Simulation summary

Compound  System  Functional  Remark  -1/-2 trap level above the Si₀.₅Ge₀.₅ valence band edge [eV]  Trap level (-1/-2) below E_C of Si₀.₅Ge₀.₅ [eV]  (-1/-2) charge transition level above the VBM of amorphous SiO₂ [eV]  Thermodynamic transition level (-1/-2), energy below the conduction band minimum of amorphous SiO₂ [eV]
silicon vacancy (V_Si) near the interface of SiO₂ with (001)-oriented Si₀.₅Ge₀.₅ coherently strained to silicon  0.9 Å into the Si0.5Ge0.5 from interface 1, at a site bonded to 1 Ge + 2 O + 1 Si  HSE06 hybrid DFT  one site in one model; one charge is only metastable; the defect moves or rebonds away from this site; this method missed its lab check  1.79  -1.06  5.78  1.69